Crystal  Symmetry  Case  Theory  Remark  Formation energy [eV]
Pb₃Hf₂SnO₉  P3m1  neutral missing Hf atom (site 1 of 2), 30-atom cell, μi = μi(pure element)  DFT (PBEsol)  -  15.72
Rh₂NiInC  P4/mmm  neutral missing Ni atom, 30-atom cell, μi = μi(pure element)  TM  doubtful: it includes the strain energy of another functional's geometry  0.99
Al₇P₃As₄  R3m  neutral missing As atom (site 4 of 4), 42-atom cell, μi = μi(pure element)  HSE06 hybrid DFT  doubtful: it includes the strain energy of another functional's geometry  4.46
TiCu₃Al₂  P6₃/mmc  neutral Al on the Cu site (11-fold site), 48-atom cell, μi = μi(pure element)  HSE06 hybrid DFT  doubtful: it includes the strain energy of another functional's geometry  0.22
Cd₆SSe₂Te₃  C222  neutral F interstitial defect, 24-atom cell, μi = μi(pure element)  r2SCAN meta-GGA  -  -2.25
LuPtSn  P31m  neutral Sn on the Pt site (next to 3 Lu and 6 Sn), 27-atom cell, μi = μi(pure element)  r2SCAN meta-GGA  -  3.33
VRhSb  F-43m  neutral missing Rh atom, 24-atom cell, μi = μi(pure element)  AM05  doubtful: it includes the strain energy of another functional's geometry  2.04
Ba4SnP  P4/mmm  neutral P vacancy, 24-atom cell, from the pure elements  PET-OMat-S (machine-learned potential)  -  3.13
TaW2MoSe8  P-6m2  neutral Li interstitial, 36-atom cell, from the pure elements  PET-OMAD-S (machine-learned potential)  doubtful: it includes the strain energy of another functional's geometry  -0.87
Mg₃Zn₈Ga  Cm  neutral missing Zn atom (site 5 of 6), 36-atom cell, μi = μi(pure element)  PET-MAD-S 1.6 (machine-learned potential)  -  0.17
MgPdGa  P-6m2  neutral Mg on the Ga site, 36-atom cell, μi = μi(pure element)  PET-OMat-S (machine-learned potential)  -  0.42
HgZn₂S₃  R3  neutral missing Hg atom (site 1 of 2), 24-atom cell, μi = μi(pure element)  r²SCAN+SOC  -  2.90
TaMo₂  P-3m1  neutral missing Mo atom (next to 8 Mo), 36-atom simulation cell, Mo-rich chemical potentials  HSE06 hybrid DFT  doubtful: it includes the strain energy of another functional's geometry  5.37
Ca₂Rh₃As  R-3m  neutral missing Rh atom, 24-atom cell, μi = μi(pure element)  optB88-vdW  doubtful: it includes the strain energy of another functional's geometry  1.13
Mg₃Y₃IrCuZn  P3  neutral missing Mg atom, 27-atom cell, μi = μi(pure element)  PET-MAD-S 1.6 (machine-learned potential)  -  1.48
PbCd₂Hg₂Se₅  P1  neutral missing Cd atom (site 1 of 2), 30-atom cell, μi = μi(pure element)  vdW-DF-C09  doubtful: it includes the strain energy of another functional's geometry  2.33
ZnGa₅O₈  I-4m2  neutral H interstitial defect, 28-atom cell, μi = μi(pure element)  DFT (PBEsol)  -  0.54
Rh2CoAl4  P4/mmm  neutral Al vacancy, 28-atom cell, from the pure elements  DFT (PBEsol)  -  2.57
AuAg₁₂In₂Sn  P4mm  neutral missing Ag atom (site 8 of 8), 32-atom cell, μi = μi(pure element)  DFT (PBEsol)  -  0.68
Ti₄MnSe₈  I-4m2  neutral H interstitial defect, 26-atom cell, μi = μi(pure element)  HSE06 hybrid DFT  doubtful: it includes the strain energy of another functional's geometry  0.13
Tl₂HgSiSe₄  I-42m  neutral missing Tl atom, 32-atom cell, μi = μi(pure element)  r2SCAN meta-GGA  -  1.51
Sr₂Zn₃Ga₄Ge  P-4m2  neutral Sr on the Zn site (4-fold site), 30-atom cell, μi = μi(pure element)  DFT (PBEsol)  -  1.11
Pd3SbO8  R-3m  neutral H interstitial, 24-atom cell, from the pure elements  DFT-LDA  doubtful: it includes the strain energy of another functional's geometry  -1.09
MgYAu₂  P4/mmm  neutral missing Y atom, 32-atom cell, μi = μi(pure element)  r2SCAN meta-GGA  -  1.91